Calculations on YHf5In8 (space group #65) (two solute atoms near each other) with r²SCAN yield an electronic density of states near the Fermi level (within about 0.4 eV) of 0.604 states/eV per atom.